{"formula": "hexagonal AlInY", "sg": "P63/mmc, no. 194", "xc": "MACE-MPA-0 (machine-learned potential)", "formation energy per atom [eV atom⁻¹]": -0.4}